{"compound": "monoclinic Hf3Zr2C2N3", "space_group": "Cm", "system": "+3% isotropic strain within the (100) plane", "method": "DFT-PBE", "DOS near EF (about ±0.2 eV) [states/eV per atom]": 0.262, "elastic strain energy [meV per atom]": 34.29, "average in-plane stress (tensile positive) [GPa]": 14.31}
{"compound": "face-centered cubic Cu", "system": "+2.4% [111] uniaxial strain, lateral dimensions fixed", "method": "revTPSS", "DOS near EF (about ±0.2 eV) [states/eV per atom]": 0.298, "Fermi velocity averaged over the Fermi surface [10⁵ m/s]": 10.96, "elastic strain energy [meV per atom]": 4.687, "uniaxial stress (tension positive) [GPa]": 6.523}
{"compound": "tetragonal TiReFeNi", "space_group": "P4mm", "method": "DFT (LDA)", "DOS near EF (about ±0.2 eV) [states/eV per atom]": 1.274, "Fermi velocity averaged over the Fermi surface [10⁵ m/s]": 2.008, "spin polarization ratio near the Fermi energy [%]": -2.28, "largest atomic spin magnetic moment [Bohr magnetons]": 0.944}
{"compound": "monoclinic TaVS5", "space_group": "Pm", "system": "at 6 GPa", "method": "SCAN", "DOS near EF (about ±0.2 eV) [states/eV per atom]": 0.309, "largest atomic spin magnetic moment [Bohr magnetons]": 0.275}
{"compound": "HfPdSe4", "space_group": "P2/m", "system": "+3% biaxial strain in the (100) plane", "method": "DFT (LDA)", "remark": "doubtful", "DOS near EF (about ±0.2 eV) [states/eV per atom]": 0.280}
{"compound": "NaCl-type SnP", "method": "PW91", "DOS near EF (about ±0.2 eV) [states/eV per atom]": 0.326, "Fermi velocity averaged over the Fermi surface [10⁵ m/s]": 13.70}
{"compound": "PbTl2GeTe2", "system": "nanosheet, uniaxial strain of +2.4% parallel to the shortest primitive vector", "method": "DFT-PBE", "remark": "doubtful", "DOS near EF (about ±0.2 eV) [states/eV per atom]": 0.059}
{"compound": "monoclinic ordered PdGe0.5Si0.5", "space_group": "P21/m", "system": "strained +3% in shear between [001] and [100]", "method": "DFT-PBEsol", "DOS near EF (about ±0.2 eV) [states/eV per atom]": 0.288, "elastic strain energy [meV per atom]": 4.012, "shear stress [GPa]": 2.849}
{"compound": "TiAl3-type TaGa3", "method": "rev-vdW-DF2", "DOS near EF (about ±0.2 eV) [states/eV per atom]": 0.237, "Fermi velocity averaged over the Fermi surface [10⁵ m/s]": 4.428}
{"compound": "Zr4InAlN2", "space_group": "P-6m2", "system": "+2% biaxial strain in the (0001) plane, other dimensions held", "method": "DFT-PBEsol", "DOS near EF (about ±0.2 eV) [states/eV per atom]": 0.391, "elastic strain energy [meV per atom]": 13.16, "average in-plane stress (tensile positive) [GPa]": 6.388}
{"compound": "trigonal TaWSSe3", "space_group": "P3m1", "system": "+1.5% isotropic strain within the (0001) plane", "method": "DFT (LDA)", "DOS near EF (about ±0.2 eV) [states/eV per atom]": 0.441}
{"compound": "tetragonal Ge2Si", "space_group": "I4/mmm", "method": "rev-vdW-DF2", "remark": "doubtful", "DOS near EF (about ±0.2 eV) [states/eV per atom]": 0.442}
{"compound": "tetragonal PbMgTa2N4", "space_group": "I-4m2", "method": "DFT-PBE", "DOS near EF (about ±0.2 eV) [states/eV per atom]": 0.422}
{"compound": "hcp Rh", "space_group": "P63/mmc", "method": "DFT (LDA)", "DOS near EF (about ±0.2 eV) [states/eV per atom]": 1.560}
{"compound": "SrFe2HfO6", "space_group": "R32", "method": "DFT-PBEsol", "DOS near EF (about ±0.2 eV) [states/eV per atom]": 0.414, "spin polarization ratio near the Fermi energy [%]": -77.33, "largest atomic spin magnetic moment [Bohr magnetons]": 2.606}
{"compound": "tetragonal RuWO5", "space_group": "I4mm", "system": "at 1.5 GPa", "method": "rSCAN", "DOS near EF (about ±0.2 eV) [states/eV per atom]": 0.361, "spin polarization ratio near the Fermi energy [%]": -40.66, "largest atomic spin magnetic moment [Bohr magnetons]": 0.963}